DFT results

r2SCAN predicts that an O atom (bonded to 1 Ga and 3 Zn; 3.15 Å from the defect) at an O vacancy holding two H (charge +2; as one H on metal and a hydroxyl; the missing O was bonded to 1 Ga and 3 Zn; nearest metals Ga at 1.7 Å, Zn at 2.1 Å, Zn at 2.1 Å, Zn at 2.3 Å and Zn at 3.4 Å) in amorphous Ga-Zn-O with Ga:Zn = 1:5 (remark: not checked against measurements; a learned potential made the glass; without the cell's charged background, about 0.2 eV higher per unit of positive charge; with the core hole its sign may differ) has an O 1s XPS binding energy shift (initial-state approximation) referenced to the mean of all O sites in the defect-free film of 0.16 eV and an O 1s binding energy shift in the initial-state approximation, relative to the same atom without the defect of 0.04 eV.